First-principles data

rev-vdW-DF2//r²SCAN+rVV10 gives the reaction Al-O-H* + Sn(NMe2)4 → Al-O-Sn(NMe2)3* + HNMe2 (next cycle's ligand exchange; following O-H* + AlMe3 → O-AlMe2* + CH4 and then O-AlMe2* + H2O → O-AlMe(OH)* + CH4 and then O-AlMe(OH)* + H2O → O-Al(OH)2* + CH4; the grafted Al is bonded to one O and one OH of the surface) on α-cristobalite SiO$_2$(101) surface with 4.9 single silanol groups/nm² (cell area 1.63 nm²) (remark: not checked against measurements; includes a rearrangement of the surface; the starting surface has a lower form) a ΔE$_{ads}$ of the pre-reaction complex (negative when bound) of -1.51 eV.
RPBE//r²SCAN+rVV10 gives the reaction O-H* + MoO2Cl2 → O-MoO2Cl* + HCl (first ligand exchange) on hydroxylated ZrO$_2$(-111) of the monoclinic phase, with 2.3 terminal and 2.3 bridging OH groups and 2.3 H$_2$O per nm² (cell area 1.33 nm²) (remark: not checked against measurements; includes a rearrangement of the surface; other bonds change too) a ΔE$_{ads}$ of the pre-reaction complex (negative when bound) of -0.08 eV.
rev-vdW-DF2//r²SCAN+rVV10 predicts that the etch step (*Si)3Si(OH) + H2O(g) → (*Si)2Si(OH)2 + *SiH (H2O breaking the Si-Si back bond) on Si(111) surface with each topmost Si atom capped by a single OH (cell area 1.15 nm²) (remark: not checked against measurements) has a ΔE$_{ads}$ prior to reaction (< 0 when bound) of -0.81 eV and a product energy relative to the separated reactants of -0.43 eV.
RPBE//r²SCAN+rVV10 predicts that the reaction N-H* + AlHMe2 → N-AlMe2* + H2 (first ligand exchange) on (0001)-oriented beta-Si$_3$N$_4$ with surface concentrations of 6.0 NH$_2$/nm2 and 6.0 NH/nm2 (cell area 1.50 nm²) (remark: not checked against measurements) has a ΔE$_{ads}$ of the pre-reaction complex (negative when bound) of -0.79 eV, an overall reaction energy ΔE (isolated reactants → isolated products) of -0.58 eV, a reaction energy from separated reactants to separated products at the most favorable site found of -0.37 eV, a reaction energy from isolated reactants to adsorbed products (before desorption) of -0.52 eV and an energy of desorption of the volatile reaction product of -0.06 eV.
HSE06-D3(BJ)//r²SCAN+rVV10 with a ωB97M-V cluster correction predicts that the etch step (*Ge)SiI3 + H2O(g) → *GeH + SiI3(OH)(g) (H2O breaking the last Si-Ge back bond) on H-terminated Ge(111) (one H per surface Ge atom) (cell area 1.25 nm²) (remark: not checked against measurements) has a ΔE$_{ads}$ prior to reaction (< 0 when bound) of -0.20 eV, an overall reaction energy (isolated reactants to isolated products) of -0.02 eV, a reaction energy from separated reactants to adsorbed products of -0.59 eV and an E$_{des}$ of the gaseous product of 0.57 eV.
RPBE//r²SCAN+rVV10 predicts that the reaction WCl5 → WCl4* + Cl* (dissociative adsorption) on bare α-Al2O3(0001) (cell area 1.37 nm²) (remark: not checked against measurements; includes a rearrangement of the surface) has a ΔE$_{ads}$ of the pre-reaction complex (negative when bound) of -1.92 eV.
RPBE//r²SCAN+rVV10 predicts that the reaction SiH2(NEt2)2 → SiH2(NEt2)* + NEt2* (dissociative adsorption) on bare TiN(100) surface (1.16 nm² supercell) (remark: not checked against measurements; its electronic state is in doubt) has an adsorption energy of the reactant before it reacts (negative values mean binding) of 0.22 eV and a reaction energy from separated reactants to product of 1.16 eV.